Calculated properties

- diamond cubic Si [Fd-3m], As on Si's site next to Zn on Si's site, charge 0, spin 1/2, about Cs symmetry, nucleus: Si with 4 Si at 2.36 to 2.37 Å, 2.36 Å from the atom with the most spin, mean of 2 alike: PBEsol on HSE06 geometries net spin on the atom (in its Voronoi cell) 0.033 electrons